According to rev-vdW-DF2, HCO* → CO* + H* on Mo(111) (remark: this method missed its lab check) has a forward activation barrier from the adsorbed reactant of 0.10 eV. At the RPBE//rev-vdW-DF2 level, the reaction Si(CH3)3(OC(CF3)(CHC(CF3)(O)))* → hfac* + Si(CH3)3* on Ru(0001) (hfac: hexafluoroacetylacetonate) (remark: the reactant is unbound in this method, so this means little) shows a forward activation barrier from the adsorbed reactant of 1.38 eV.